Crystal; System; Functional; Remark; Result
amorphous In-Ga-Zn-O (In:Ga:Zn = 1:2:1); O atom (bonded to 1 In and 2 Ga at 1.82 to 2.16 Å), quenched sample no. 1, free of defects; DFT-r2SCAN; "such values missed their lab check; a learned potential made the glass"; "C_Q(¹⁷O) 5.85 MHz; electric-field-gradient (EFG) asymmetry η 0.18"
unsupported (010) nanosheet comprising 6 cationic layers of m-HfO2 (P21/c); 26 Å² surface cell, 4 H2O added to each of the top and bottom faces; PBEsol on r2SCAN+rVV10 geometries; the same calculation in r2SCAN+rVV10 missed its lab check; "specific surface energy (mean of both faces, relative to the crystal and free H2O at 0 K) -1.1 J/m2; ΔE per adsorbed H2O with respect to the clean film (negative when adsorption is favored) -1.077 eV"
reaction Al(CH3CH(CH2)CH3)2* → Al(CH3CH(CH2)CH3)* + CH3CH(CH2)CH3* on Al-terminated RuAl(100); -; rev-vdW-DF2; this method missed its lab check; Ea from the adsorbed reactant 0.60 eV
a-InGaZnO4 (cooling rate 270 K/ps); "O atom (bonded to 2 In and 1 Ga; 3.15 Å from the defect) at an O vacancy (charge 0; the missing O was bonded to 2 In, 1 Ga and 1 Zn; nearest metals Zn at 1.8 Å, In at 1.9 Å, In at 2.7 Å, Ga at 3.3 Å and Ga at 3.5 Å)"; LAK on r2SCAN geometries; "such values missed their lab check; a learned potential made the glass; includes a lasting rearrangement of the glass"; C_Q(¹⁷O) 5.11 MHz